With transition-state theory on RPBE//r2SCAN+rVV10, we obtain for the reaction O-H* + O-Fe(iPr-amd)* → (O)2Fe* + HiPr-amd (later ligand exchange; following O-H* + Fe(iPr-amd)2 → O-Fe(iPr-amd)* + HiPr-amd; the grafted Fe is bonded to one O of the surface; iPr-amd = N,N'-diisopropylacetamidinato) on amorphous SiO2 with 4.1 OH/nm² (1.45 nm² cell) (remark: r2SCAN+rVV10 missed its lab check on barriers; a lower path may exist; may be largely strain; one patch of a glass that a learned potential made; the products lie above the transition state) a log₁₀ of the first-order rate constant for barrier crossing at 100 °C, in s⁻¹ of 10.1, a log₁₀ of the first-order rate constant for barrier crossing at 200 °C, in s⁻¹ of 10.7, a log₁₀ of the first-order rate constant for barrier crossing at 300 °C, in s⁻¹ of 11.0 and a log₁₀ of the first-order rate constant for barrier crossing at 400 °C, in s⁻¹ of 11.2.